r²SCAN+rVV10 run on CaPbTeO6 [P312] finished: magnetic moment = 0.00 Bohr magnetons per atom
r²SCAN run on hafnium gallium nitride (Hf3GaN) [Cmcm, no. 63], (001) surface plane finished: specific surface energy = 2.20 J m⁻²
DD-r²SCANH with spin-orbit coupling run on luzonite-type In0.25Ga0.75P finished: computed energy band gap = 2.11 eV
r²SCAN run on Sc3AgGa2 intermetallic [P-3m1, no. 164], (0001) surface plane finished: specific surface energy = 1.34 J m⁻²
r²SCAN run on Ca5Sb3 [P63/mcm] finished: relative area of the {0001} form in the equilibrium morphology = 4.8 %
r²SCAN run on LiNdSn2O6 [Pmc21], (010) surface finished: specific surface energy = 1.54 J m⁻²
HSE06+D3 run on Zn4TeSe2S [I-42m] finished: magnetic moment = 0.00 Bohr magnetons per atom
r²SCAN+rVV10 run on Cd8Hg7S8Se8Ta [P1, no. 1] finished: cell volume per atom = 27.1 Å^3/atom